Compound; Symmetry; Case; Theory; Result
triclinic SeS₇; P1; -; rev-vdW-DF2; electron band mass 0.67 m0
tetragonal Cu₄PdMg₅; P4/mmm; (110) surface plane, film thickness 8.8 Å; r2SCAN+SOC; average DOS within approximately ±0.2 eV of the Fermi level 0.369 states/eV per atom